Computed values

[r2SCAN] Mg6Ni5Rh (Cmmm): magnetisation = 0.023 T, spin polarisation at Fermi level = 24 %